We ran r2SCAN meta-GGA on Eu3BiV4O16 (C222, orthorhombic) and found that its occupation n_5d per Eu atom is 1.1, its VBM-referenced center of mass of the occupied Eu 5d partial DOS is -2.85 eV, its occupation n_4f per Eu atom is 6.1, its VBM-referenced center of mass of the occupied Eu 4f partial DOS is -1.00 eV, its occupation n_6s per Bi atom is 1.8 and its VBM-referenced center of mass of the occupied Bi 6s partial DOS is -7.34 eV.
We ran r2SCAN meta-GGA on Fe2AuO (Ima2, orthorhombic) and found that its intraband plasma frequency is 1.89 eV, its Fermi velocity vF (rms) is 2.36 ×10⁵ m/s, its resistivity–mean free path product (ρλ) is 40.4 ×10⁻¹⁶ Ω m², its minimum plasma frequency is 1.81 eV, its maximum plasma energy ħω_p is 2.01 eV and its figure of merit ρλ along the optimal transport axis is 36.9 ×10⁻¹⁶ Ω m².
We ran r2SCAN meta-GGA on CaAg2As2 (I4/mmm, tetragonal) and found that its width of the hyperbolic region is 0.00 eV and its mean imaginary part of the interband dielectric function from 800 to 2500 nm is 19.
When K3CeTb2S6 (C2/m, monoclinic) is calculated with r2SCAN+rVV10 shifted to the HSE06 gap, the refractive index at 589 nm normal to the ab plane is 1.99, the index of refraction along a at a wavelength of 589 nm is 2.10 and the refractive index n along [010] at λ = 589 nm is 2.10.
We ran r2SCAN+U shifted to the HSE06 gap on BiFe2ScO6 (R3, rhombohedral) and found that its refractive index for 589 nm light polarised normal to the c axis is 2.52 and its n (E ∥ c, λ = 589 nm) is 2.43.
When the 119Sn Mössbauer spectrum of SnBi (I-4m2) is calculated with r2SCAN+rVV10, the isomer shift at Sn nuclei (CaSnO3 or SnO2 standard) is 2.75 mm/s and the Sn Mössbauer ΔEQ is -0.01 mm/s.
When K2FeO3 (C2/c, monoclinic) is calculated with r2SCAN+U, the hole effective mass along [001] is 2.0 m₀ and the hole effective mass along b is 4.5 m₀.
We ran r2SCAN meta-GGA on CuAu6Sn (C2/m) and found that its avg. Bader vol. (Cu) is 11.6 Å^3, its avg. Bader vol. (Au) is 18.6 Å^3 and its avg. Bader vol. (Sn) is 17.7 Å^3.
We ran r2SCAN meta-GGA on Sr3In2Ge3O12 (Ia-3d, cubic) and found that its effective mass of electrons is 0.34 m₀.
We ran r2SCAN meta-GGA on Ce3(BO3)S3 (P-1, triclinic) and found that its avg. Bader vol. (Ce) is 19.1 Å^3, its avg. Bader vol. (B) is 1.6 Å^3, its avg. Bader vol. (O) is 14.4 Å^3 and its avg. Bader vol. (S) is 27.9 Å^3.
When Bi3SbO7 (C222_1, orthorhombic) is calculated with r2SCAN meta-GGA, the E(VB) − E(VB−1) is 0.00 eV.
When Zr11Co4Al9 (Cmmm, orthorhombic) is calculated with r2SCAN meta-GGA, the E_form is -0.48 eV/atom.
We ran r2SCAN+rVV10 on Cs2SnBr4Cl2 (C2/m, monoclinic) and found that its E_form is -1.57 eV/atom.
We ran r2SCAN meta-GGA on Fe8N3 (C2, monoclinic) and found that its E_form is 0.01 eV/atom.
When zinc pyroarsenate (Zn2As2O7) (C2/c, monoclinic) is calculated with r2SCAN meta-GGA, the bulk elastic modulus is 72 GPa.
We ran r2SCAN meta-GGA on RbK2PtO4 (I-4m2) and found that its cohesive energy Ec including the spin-orbit interaction is 3.60 eV/atom.
We ran r2SCAN meta-GGA on Nb12PtGa3 (Pmmm) and found that its real part of the dielectric constant at a wavelength of 633 nm is -6.3 and its imaginary part of the dielectric function at 633 nm is 33.
We ran HSE06 hybrid DFT on Ce3As2N2 (C2/m, monoclinic) and found that its computed min. direct gap is 0.89 eV and its computed band gap with SOC is 0.65 eV.
We ran r2SCAN meta-GGA on Hf6CoZn2 (P-62m, hexagonal) and found that its avg. Bader vol. (Hf) is 18.2 Å^3, its avg. Bader vol. (Co) is 19.6 Å^3 and its avg. Bader vol. (Zn) is 21.3 Å^3.
When C11H12N6O3 (Cc, monoclinic) is calculated with r2SCAN+rVV10, the shortest H–N bond length is 1.02 Å, the shortest C–H bond length is 1.08 Å, the shortest O–N bond length is 1.24 Å and the shortest C–N bond length is 1.31 Å.
When Cs2Mn3Te4 (Ibam, orthorhombic) is calculated with r2SCAN+rVV10, the Pugh's ductility index (B/G) is 1.67, the longitudinal sound velocity is 2.82 km s⁻¹, the transverse wave speed cT is 1.62 km s⁻¹, the average sound speed v_avg is 1.80 km s⁻¹, the Debye temperature is 165 K and the minimal lattice thermal conductivity (k_min) is 0.32 W/m·K.
We ran r2SCAN meta-GGA on Zr3NbC2N2 (R-3m) and found that its CIE L* is 70, its redness (a*) is 24, its yellowness (b*) is 33 and its CIELAB chroma C* is 41.
We ran r2SCAN+U shifted to the HSE06 gap on K3Ba2WO6 (P-1, triclinic) and found that its n (E ∥ c, λ = 589 nm) is 1.88, its index of refraction at 26° to the a-axis for a wavelength of 589 nm is 1.98 and its refractive index for 589 nm light polarised at an angle of 48° to the b-axis is 2.07.
When ordered SrNi2Sb0.5As1.5 (P-4m2, tetragonal) is calculated with r2SCAN meta-GGA, the main component Vzz of the EFG tensor at Sr is 1.50 ×10²¹ V/m², the ηQ(Sr) is 0.50, the unsigned quadrupole coupling constant (QCC) of Sr is 11.0 MHz, the highest NQR transition frequency for Sr is 1.80 MHz, the main component Vzz of the EFG tensor at Sb is -23.8 ×10²¹ V/m² and the ηQ(Sb) is 0.00.
When TmZrSb (I4/mmm, tetragonal) is calculated with r2SCAN meta-GGA, the bulk modulus (K) is 84.0 GPa.
We ran r2SCAN+rVV10 shifted to the HSE06 gap on Ca4P2Te (I-42d) and found that its long-wavelength index of refraction is 2.72, its high-frequency dielectric constant is 7.40, its index of refraction at 589 nm is 3.09, its birefringence in the long-wavelength limit is 0.017, its birefringence value (Δn) at λ = 589 nm is 0.032 and its direct absorption edge (α = 1 μm⁻¹) is 2.52 eV.
When PuZrAs2 (R-3m, rhombohedral) is calculated with r2SCAN meta-GGA, the intraband plasma frequency is 0.60 eV, the Fermi velocity vF (rms) is 1.44 ×10⁵ m/s, the resistivity–mean free path product (ρλ) is 261 ×10⁻¹⁶ Ω m², the minimum plasma frequency is 0.25 eV, the maximum plasma energy ħω_p is 0.72 eV and the figure of merit ρλ along the optimal transport axis is 191 ×10⁻¹⁶ Ω m².
We ran r2SCAN meta-GGA on Sc3RhCu2 (P-3m1, trigonal) and found that its elastic stiffness constant C11 is 172 GPa, its elastic stiffness constant C12 is 84.0 GPa, its elastic stiffness constant C13 is 78.5 GPa, its elastic stiffness constant C33 is 178 GPa, its elastic stiffness constant C44 is 38.8 GPa and its elastic stiffness constant C14 is -6.5 GPa.
When MgCrF5 (P2_1/c, monoclinic) is calculated with r2SCAN+U, the me* along c is 0.93 m₀.
When Rb6Cl5F (C2/m, monoclinic) is calculated with r2SCAN + spin-orbit coupling, the VB spin splitting is 0.00 meV, the linear spin-splitting coefficient for holes is 0.00 eV Å, the spin splitting of the conduction band is 0.00 meV and the spin-splitting coefficient αCB is 0.00 eV Å.
We ran r2SCAN+rVV10 on La8Ir3PTe4 (R-3m, rhombohedral) and found that its occupation n_3p per P atom is 3.8, its normalized first moment of the occupied P 3p projected density of states about EF is -2.55 eV, its occupation n_5s per Te atom is 1.6, its normalized first moment of the occupied Te 5s projected density of states about EF is -11.49 eV, its occupation n_5p per Te atom is 4.5 and its normalized first moment of the occupied Te 5p projected density of states about EF is -3.15 eV.
We ran r2SCAN+rVV10 on Ga3Bi2 (R-3c, rhombohedral) and found that its E_form is 0.18 eV/atom.